Simulation summary

Ag1 Br4 Cu1 Li2 [No. 31]; hybrid DFT (HSE06); calculated band gap 3.34 eV
C₁₅H₁₇NO₅S₂ [No. 4]; hybrid DFT (HSE06); calculated band gap 3.20 eV